Q: What does r2SCAN give for Au4Cu4Pt [I4/mmm, No. 139]?
A: The absorption cross section per unit volume of a small sphere in water from 400 to 700 nm is 23 μm²/μm³ and the absorption cross section per unit volume of a small sphere in water from 700 to 1350 nm is 3.6 μm²/μm³.

Q: What does r2SCAN give for BaMgPt2Ga2 [P-3m1]?
A: The mean atomic volume is 21.5 Å^3/atom.